We ran r²SCAN ΔSCF on r²SCAN+rVV10 geometries on a surface W atom (bonded to 10 W, and to N of the adsorbate; 0.2 Å above the adsorbate-free surface's top heavy atom; one of 3 alike) beside intact adsorbed SiH(NMe2)3 on clean W(110) (coverage 0.88 per nm²) (remark: its lab check passed, but had no case like this; at best metastable, as a reacted form is lower) and found that its W 4f7/2 core-level binding energy (CLBE, Fermi-level reference, aligned to one measured peak) is 31.36 eV, its XPS chemical shift of W 4f7/2 from the substrate component is -0.03 eV, its initial-state contribution to the substrate-referenced tungsten 4f7/2 binding-energy shift is 0.12 eV and its core-hole screening contribution to the W 4f7/2 BE shift relative to the substrate signal is -0.15 eV.
We ran PBEsol ΔSCF on r²SCAN geometries on a W atom (bonded to 1 O at 2.23 Å, 8 W at 2.67 to 3.27 Å and 2 Al at 3.00 to 3.13 Å; in the electrode's outer plane) in a stack of W(110)/amorphous Al₂O₃/W(110) stack (remark: atoms' shifts narrowly missed their lab check; one small model of the interface; the stack has a lower, rebuilt form) and found that its W 4f7/2 XPS peak position in binding energy (EF = 0, calibrated to one measured peak) is 31.23 eV, its W 4f core-level shift relative to the mean binding energy inside the electrode is 0.08 eV, its initial-state contribution to the W 4f core-level shift relative to the mean line inside the electrode is 0.21 eV and its final-state (screening) contribution to the W 4f binding-energy shift, referenced to the electrode-interior average is -0.13 eV.